DFT results

[HSE06 + spin-orbit coupling] triclinic Ag4Hg3Sn2Se9 (P1, No. 1), electrons in the conduction band: thermoelectric power (TEP) at 600 K with doping of 1e+18 per cubic centimetre = -352 μV K⁻¹, thermoelectric power (TEP) at 600 K with doping of 1e+19 per cubic centimetre = -170 μV K⁻¹, thermoelectric power (TEP) at 600 K with doping of 1e+20 per cubic centimetre = -55 μV K⁻¹
[r²SCAN] orthorhombic LuCuO3 (Pnma, No. 62): Δa/a0 in percent at a ΔV/V0 of 1% = 0.59, percent change in lattice parameter b per 1% change in volume = 0.03, per cent change in c-axis length for a unit-cell volume change of 1 per cent = 0.38